La₈O₄Se₇S (#1) was studied in PBE+D3(BJ) (remark: doubtful: it includes the strain energy of another functional's geometry), where its energy relative to the composition-weighted average of La₂OSe₂ and La₂OS₂ in their P21/c forms equals -0.964 meV per atom.